DFT results

| compound | space group | system | functional | remark | result |
|---|---|---|---|---|---|
| β-Si3N4(0001) with 6.0 NH2 and 6.0 NH per nm² | - | reaction N-H* + Al(NMe2)3 → N-Al(NMe2)2* + HNMe2 (first ligand exchange), 1.50 nm² cell | rev-vdW-DF2//r²SCAN+rVV10 | r2SCAN+rVV10 missed its lab check on barriers | energy barrier relative to the adsorbed reactants 0.53 eV; transition-state energy relative to the separated reactants -0.69 eV; ΔE‡_rev (adsorbed products → TS) 1.02 eV |
| decomposition of adsorbed CHC to adsorbed CH and adsorbed atomic carbon on Si/Ti-terminated Ti5Si3(0001) | - | - | optB88-vdW//rev-vdW-DF2 | the same calculation in rev-vdW-DF2 missed its lab check; the program warned about an electronic state | reaction barrier measured from the adsorbed reactant 1.94 eV |
| antimony in place of an tungsten atom in amorphous W64B20N16 | - | averaged over sites | RPBE on r²SCAN geometries | not checked against measurements; a learned potential made the glass; other atoms move most in some hops; some hops don't start from their lowest state; some hops differ from the host atom's; only 2 sites gave a value; sites were chosen for an easy hop of the host's atom | difference in vacancy-mediated diffusion activation energy from W self-diffusion, taken as barrier difference less vacancy binding energy -1.55 eV |
| WSi2 | I4/mmm, tetragonal | sulfur in an interstitial position (S_i), H2S/H2 atmosphere at 1 bar per gas, in the absence of compound formation | RPBE on rescaled r²SCAN geometries | not checked against measurements | base-10 logarithm of the solid solubility of sulfur at 100 °C in atoms per matrix atom -96.6; base-10 logarithm of the solid solubility of sulfur at 400 °C in atoms per matrix atom -54.8; base-10 logarithm of the solid solubility of sulfur at 800 °C in atoms per matrix atom -35.4 |
| aqueous speciation reaction [WO(OH)3(H2O)2] + H3PO4 = [WO(H2PO4)(OH)2(H2O)2] + H2O | - | ligand, in any protonation state: phosphate | ωB97M-V/SMD//B3LYP-D4 with no outer waters | not checked against measurements, and ωB97M-V/SMD's mean absolute error on binding constants is 9.3 log units | log K value for the reaction at 25 °C 6.9; standard molar Gibbs energy of reaction at 25 °C -39.3 kJ mol⁻¹ |
| a-In-Ga-O (cation ratio In:Ga = 1:5) | - | Ga atom (bonded to 5 O; 3.55 Å from the defect) at an O vacancy (charge 0; the missing O was bonded to 1 In and 2 Ga; nearest metals Ga at 1.5 Å, Ga at 1.7 Å, In at 2.2 Å, Ga at 3.5 Å and Ga at 3.6 Å) | HSE06 on r²SCAN geometries | such values missed their lab check; a learned potential made the glass | ⁷¹Ga C_Q 16.0 MHz |
| a-InGaZnO (In:Ga:Zn = 2:1:3) | - | O atom (bonded to 4 Zn at 1.90 to 2.10 Å), defect-free, melt-quenched sample 4 | DFT-r2SCAN | such values missed their lab check; a learned potential made the glass | ¹⁷O C_Q 4.21 MHz; electric-field-gradient (EFG) asymmetry η 0.53 |
| a Ge dangling bond (backed by three Ge) with added H near the interface of GeO2 on Ge(110) | - | 0.9 Å into the Ge from interface 1 | DFT-r2SCAN | one site in one model; shallow levels aren't counted; a lower structure may be missing | thermodynamically stable charge state across the entire band gap of Ge 0.00 e |
| rutile TiO2 | P42/mnm | Ru on Ti's site, charge +2, spin 1, about C2 symmetry, nucleus: Ti with 6 O at 1.83 to 2.12 Å, 3.04 Å from the atom with the most spin, mean of 2 alike | PBEsol on HSE06 geometries | not checked against measurements | ⁴⁷Ti quadrupolar coupling constant -14.1 MHz |
| amorphous In-Zn oxide (In:Zn = 2:1) | - | Zn atom (bonded to 4 O; to 5 O without the defect; 2.44 Å from the defect) at an O vacancy (charge 0; the missing O was bonded to 1 In and 2 Zn; nearest metals Zn at 1.7 Å, In at 1.8 Å, Zn at 2.4 Å, In at 3.5 Å and In at 3.5 Å) | HSE06 on r²SCAN geometries | such values missed their lab check; a learned potential made the glass; includes a lasting rearrangement of the glass; the sign means little, as η is near 1 | QCC C_Q for Zn-67 -24.7 MHz |
| 2H-AlN | - | beryllium–hafnium defect pair (Be_Al–Hf_Al), charge state +1, C1 symmetry | HSE06 at r²SCAN's lattice | - | mean Be–N distance (defect Be to 3 N neighbours) 1.706 Å |
| HCl dissociation (HCl* → Cl* + H*) on TaSi2(10-12), Si terminated, at a Cl precoverage of 5.2 per nm² | - | supercell area of 1.53 nm² | r²SCAN+rVV10//rev-vdW-DF2 | the same calculation in rev-vdW-DF2 missed its lab check on clean surfaces' barriers | reaction barrier measured from the adsorbed reactant 0.33 eV; reverse reaction barrier with respect to separately adsorbed products 1.59 eV; transition-state energy relative to that on the clean surface, both referenced to the gas phase 0.15 eV |
| reaction RuCp2* → Ru(Cp)* + (Cp)* on Al-terminated RuAl(100) precovered with 3.1 CH3CH(CH2)CH3 per nm² | - | supercell area of 1.61 nm² | harmonic transition-state theory on rev-vdW-DF2 | this method missed its lab check on clean surfaces' barriers; DFT didn't follow the whole path; may be too fast, as any rise to the separated fragments isn't counted | log10 of the rate constant of the forward reaction in s⁻¹ at 200 °C -16.7; log10 of the rate constant of the forward reaction in s⁻¹ at 300 °C -11.5; log10 of the rate constant of the forward reaction in s⁻¹ at 400 °C -7.9; log10 of the reactive sticking coefficient at 300 °C, neglecting site blocking by the layer -23.2 |
| interstitial Ni in organosilicate glass (SiCOH) with a methyl-to-Si ratio of 1 | - | charge state +1, EF at midgap, averaged over the lowest-energy site of each cell | HSE06 on r²SCAN geometries | not checked against measurements; the glass is a bond-switching model | E_sol (ref. free Ni atom) -1.73 eV |
| Sb2Te3 | - | Te primary knock-on atom (PKA), tetradymite structure, recoil atom with 6 Sb bonds, 140-atom supercell at 0 K, r2SCAN+rVV10 equilibrium lattice, kicked along [-0.35 1 -0.65 0.03], 36° off the nearest bond, line of flight 0.9 Å from the Te atom 4.2 Å ahead, one trajectory, recoil energy 10.9 eV | r²SCAN molecular dynamics | - | PKA kinetic energy at t = 880.35 fs 0.48 eV; PKA kinetic energy at t = 1322.85 fs 0.02 eV |
| reaction Cu(P(CH3)3)(Cp)* → Cu(P(CH3)3)* + (Cp)* on Al-terminated θ-CuAl2(001) precovered with 2.7 CH3CH(CH2)CH3 per nm² | - | supercell area of 1.83 nm² | RPBE//rev-vdW-DF2 | the saddle has no imaginary mode on a rigid slab; the surface itself rearranges; the layer rearranges into a higher form than its reference, and a lower one may exist; the search may have missed a lower arrangement of the layer | saddle-point energy with respect to the gaseous reactant 1.18 eV; transition-state energy relative to that on the clean surface, both referenced to the gas phase 1.64 eV |